formula & space group & theory & remark & result \\
\hline
trigonal Y2In3Ga3P8 & P3m1 & PET-OMat-S (machine-learned potential) & without LO-TO splitting & maximum zone-center phonon frequency (no LO-TO splitting) 365 cm^-1 \\
monoclinic AgCuAl2 & Cm & WC & - & DOS near EF (about ±0.2 eV) 0.328 states/eV per atom; mean magnitude of the group velocity on the Fermi surface 9.219 10⁵ m/s \\